Computed values

We ran r2SCAN meta-GGA on F-43m AlSb containing 5.4×10²⁰ cm⁻³ of S_Sb defects (3.12% of Sb sites) (periodic array of neutral dopants, at the undoped r2SCAN+rVV10 lattice, no spin-orbit coupling) (remark: not checked against measurements; its carriers are neither clearly free nor bound) and found that its energy separation of the L valley from the lowest conduction band minimum in the undoped crystal is 0.229 eV and its conduction valley offset ΔEΓ from the band edge (undoped host) is 0.626 eV.

When F-43m GaP containing 7.7×10²⁰ cm⁻³ of O_P defects (3.12% of P sites) (periodic array of neutral dopants, at the undoped r2SCAN lattice, no spin-orbit coupling) is calculated with LAK on r2SCAN geometries (remark: not checked against measurements), the energy separation of the L valley from the lowest conduction band minimum in the undoped crystal is 0.230 eV and the conduction valley offset ΔEΓ from the band edge (undoped host) is 0.665 eV.

When GaP (F-43m) with Se on 6.25% of the P sites (1.5×10²¹ cm⁻³) (periodic array of neutral dopants, at the undoped r2SCAN lattice, no spin-orbit coupling) is calculated with r2SCAN meta-GGA (remark: not checked against measurements), the energy separation of the L valley from the lowest conduction band minimum in the undoped crystal is 0.186 eV, the L-valley energy shift with respect to the CB edge due to doping is 0.023 eV, the conduction valley offset ΔEΓ from the band edge (undoped host) is 0.485 eV and the Δ(EΓ − Ec) of the Γ conduction valley on doping is -0.048 eV.

When GaP (F-43m) with Si on 6.25% of the P sites (1.5×10²¹ cm⁻³) (periodic array of neutral dopants, at the undoped r2SCAN lattice, no spin-orbit coupling) is calculated with HSE06 on r2SCAN geometries (remark: not checked against measurements), the energy separation of the L valley from the lowest conduction band minimum in the undoped crystal is 0.238 eV, the L-valley energy shift with respect to the CB edge due to doping is 0.033 eV, the conduction valley offset ΔEΓ from the band edge (undoped host) is 0.505 eV and the Δ(EΓ − Ec) of the Γ conduction valley on doping is 0.136 eV.